| formula | space group | case | functional | remark | result |
|---|---|---|---|---|---|
| Fe2PdPtNi4 | Pm | 2 + 2 superlattice | EAM (force field) | - | shear modulus (Hill average) 54.31 GPa; Young's modulus (Hill average) 146.8 GPa; Poisson's ratio (Hill average) 0.351; longitudinal speed of sound in a polycrystal 4.580 km/s; transverse speed of sound in a polycrystal 2.194 km/s; elastic Debye temperature 321.5 K |
| HfZrSO | P-6m2 | 2 + 2 superlattice | PBEsol | - | density of states within about 0.4 eV of the Fermi level 0.151 states/eV per atom |
| HfSnCl8 | P-1 | 2 + 2 superlattice | LDA | doubtful | hole mass (harmonic mean over directions) 1.884 m_e |
| Sb2SeTe2 | - | sheet, two layers, parallel, Se over a deeper Te | LDA | doubtful | ionization energy 4.74 eV |
| Bi₂SeTe₂ | - | nanosheet, 180°-twisted bilayer, Te-on-Bi stacking | PBE+D3(BJ) | doubtful | electron affinity 4.54 eV |
| tetragonal Ba₂NbTiO₆ | P4/mmm, No. 123 | - | SevenNet-0 (machine-learned potential) | - | bulk modulus 157 GPa |
| tetragonal Al₄SbAsBi₂ | P-4m2, No. 115 | superlattice period 3 + 3 | revPBE | doubtful: it includes the strain energy of another functional's geometry | energy of formation -0.09 eV/atom |
| PdFe2 | I4/mmm | - | PW91 | - | density of states within about 0.4 eV of the Fermi level 0.914 states/eV per atom; spin polarisation near the Fermi level -61.25 %; largest spin moment on one atom 2.806 μB |
| orthorhombic PtNiSi₂ | Pmn2₁, No. 31 | - | LDA | - | energy of formation -0.66 eV/atom |
| orthorhombic ZrTiN | Pmn2₁, No. 31 | - | PBE | - | density of states within about 0.4 eV of the Fermi level 0.544 states/eV per atom |
| InGa3As2P2 | Pm | - | HSE06 | - | calculated band gap 1.40 eV |
| tetragonal Ga₆As₄BiSb | P-4m2, No. 115 | superlattice period 1 + 1 | LDA | - | calculated band gap 0.00 eV |
| BaSrAl8 | P4/nmm | 2 + 2 superlattice | PET-OMAD-S (machine-learned potential) | - | energy of formation -0.21 eV/atom |
| monoclinic HfZrTa₂Se₈ | P2/m, No. 10 | - | r2SCAN+D3(BJ) | - | lattice constant a 6.281 Å; lattice constant b 3.605 Å; lattice constant c 12.44 Å; density 7.447 g/cm³; mean distance to the nearest neighbour 2.612 Å; β of the conventional cell 90.19 ° |
| tetragonal Cd₂SSe | P-4m2, No. 115 | - | PBE+D3(BJ) | - | calculated band gap 0.82 eV |
| hexagonal BaPtAs | P6₃/mmc, No. 194 | - | LDA | - | density of states within about 0.4 eV of the Fermi level 0.577 states/eV per atom |
| MnS₂ | - | nanosheet, bilayer, 180° twist, S on top of S | PBEsol | - | density of states within about 0.2 eV of the Fermi level 0.361 states/eV per atom; spin polarisation near the Fermi level -19.82 %; largest spin moment on one atom 2.719 μB |
| monoclinic PdRuNi₂Ge₂Si₂ | Pm, No. 6 | superlattice period 1 + 1 | MACE-MPA-0 (machine-learned potential) | - | bulk modulus 150 GPa |
| cubic BaTaO₃ | Pm-3m, No. 221 | - | PBEsol | - | density 9.018 g/cm³; mean distance to the nearest neighbour 2.204 Å; lattice constant a 4.070 Å; mean distance from Ta to its 6 nearest neighbours 2.035 Å |
| orthorhombic TiNbCo₂Pt₂Al₂ | Pmmm, No. 47 | superlattice period 2 + 2 | LDA (VWN) | doubtful: the average over energy may be far from the value at the Fermi level itself, and can even change the other way | density of states within about 0.4 eV of the Fermi level 1.002 states/eV per atom |
| RuRhCo2 | P3m1 | - | PBEsol | - | lattice constant a 2.614 Å; lattice constant c 8.139 Å; density 11.10 g/cm³; mean distance to the nearest neighbour 2.474 Å; mean distance from Co to its 12 nearest neighbours 2.544 Å |
| SnSe₂ | - | nanosheet, bilayer, 180° twist, Se on top of Se | r2SCAN+D3(BJ) | - | ionization energy 6.31 eV |
| Y2Au2SnGe | P3m1 | 2 + 2 superlattice | PET-OMat-S (machine-learned potential) | - | volume 22.6 Å³/atom |
| MoTe₂ | - | nanosheet, untwisted bilayer, Te facing a hollow of the other layer | HSE06 | - | calculated smallest direct gap 1.562 eV |
| hexagonal Nb₄AlGaC₂ | P-6m2, No. 187 | superlattice period 3 + 3 | PET-OMat-S (machine-learned potential) | - | volume 14.8 Å³/atom |
| TaVNbCN2 | Amm2 | 2 + 2 superlattice | PET-MAD-S 1.6 (machine-learned potential) | - | energy of formation -0.91 eV/atom |
| tetragonal NbO₂F | P4/mmm, No. 123 | - | PBE | doubtful | mean electron mass 0.51 m_e |
| trigonal BaSrCd₄As₄ | P-3m1, No. 164 | superlattice period 1 + 1 | LDA | doubtful: it includes the strain energy of another functional's geometry | energy of formation -0.66 eV/atom |
| PtSSe | - | sheet | PBE+D3(BJ) | - | energy of formation -0.26 eV/atom |
| tetragonal Fe₄Co | I4/m, No. 87 | - | revTPSS | - | density of states within about 0.4 eV of the Fermi level 0.684 states/eV per atom; spin polarisation near the Fermi level 8.96 %; largest spin moment on one atom 2.456 μB |
| PbBr₂ | - | nanosheet, two stacked monolayers, same orientation, bromine above deeper-lying bromine | HSE06@PBE | - | calculated band gap 3.45 eV |
| trigonal TaNbCN | P3m1, No. 156 | superlattice period 4 + 4 | SevenNet-0 (machine-learned potential) | - | volume 11.1 Å³/atom |